With r2SCAN molecular dynamics, we obtain for one impact of a neutral 75 eV Ar atom on bare Mo(110) (incident along the normal, on a line that passes 0.87 Å from Mo at the top and 0.84 Å from Mo 2.1 Å below the top, slab at 0 K, depths below the host's highest atom, negative above it) (remark: one trajectory, not a mean) a projectile kinetic energy E$_k$ at time 0.7 fs of 75.02 eV, a projectile kinetic energy E$_k$ at time 4.1 fs of 75.00 eV, a projectile kinetic energy E$_k$ at time 7.5 fs of 74.80 eV, a projectile kinetic energy E$_k$ at time 10.9 fs of 73.76 eV, a projectile kinetic energy E$_k$ at time 14.4 fs of 66.50 eV and a projectile kinetic energy E$_k$ at time 18.4 fs of 36.67 eV.
Calculations on the elementary step hfac* + NH$_3$* → H(hfac)* + NH$_2$* over Rh(100) (Hhfac: hexafluoroacetylacetone (enol), hfac: hexafluoroacetylacetonate) with RPBE//rev-vdW-DF2 (remark: a lower minimum lies just before the saddle) yield an activation barrier with respect to the separately adsorbed reactants of 0.88 eV.
Calculations on the etch step (*O)3Si(OH) + HF(g) → (*O)2SiF(OH) + *OH (HF breaking the Si-O back bond, with a neighbouring group of the surface as the proton's relay) on α-quartz SiO$_2$(10$\bar{1}$0) with a vicinal silanol density of 7.6 nm⁻² (simulation box with 1.31 nm² in-plane area) with r2SCAN+rVV10 yield a calculated electronic gap of the starting thin slab model, counting surface states of 6.44 eV and a calculated band gap of the thin slab with adsorbed products, including surface states of 6.24 eV.
With rev-vdW-DF2, we obtain for CH3C(CH2)NC(CH2)NCH(CH2)CH2 adsorbed on Ni/Si-terminated NiSi(010) (axes b < a < c) (remark: this method missed its lab check) an E$_{form}$ (ref. CH$_4$(g), NH$_3$(g), H$_2$(g)) of 5.93 eV.